{"formula": "orthorhombic MgIr₃", "sg": "Imm2, No. 44", "case": "under 6 GPa", "xc": "r²SCAN", "DOS near EF (about ±0.2 eV) [states/eV per atom]": 0.428, "⟨vF⟩ [10⁵ m/s]": 6.004}
{"formula": "Cd2Sn2S3Se", "sg": "Cm", "xc": "HSE06", "calculated Eg (direct) [eV]": 2.078, "direction-averaged hole mass mh (harmonic mean) [m0]": 0.792}